r2SCAN+rVV10 run on amorphous SiO2 with a free OH density of 1.4 nm⁻², etch step (*O)3SiF + HF(g) + HF(g) → (*O)2SiF2 + *OH + HF(g) (HF breaking the Si-O back bond, with a second HF as the proton's relay), fourfold-coordinated Si, initially 1.58 Å from F and 1.62/1.64/1.66 Å from its O neighbors, 1.66 Å bond dissociates, 1.45 nm² simulation cell (remark: one patch of a glass that a learned potential made; one site of one small amorphous model; the surface is metastable, as it has a lower form) finished: E_HOMO − E_vac of the slab before reaction = -8.06 eV, position of the slab's lowest empty level prior to reaction, with the vacuum level set to zero = -2.30 eV, change in outward dipole moment per cell from the initial surface to the transition state = -0.10 e Å
HSE06//r2SCAN+rVV10 run on Si(100)-(2×1) with mixed OH/H termination (one OH and one H on every dimer, all OH on a common side of the row) in which 3.4 OH/nm² have been swapped for F, in-plane supercell area: 1.18 nm2 (remark: r2SCAN+rVV10 missed its lab check on level shifts) finished: E_v of the slab relative to E_vac = -6.25 eV, absolute conduction band edge energy of the slab (vacuum scale) = -4.47 eV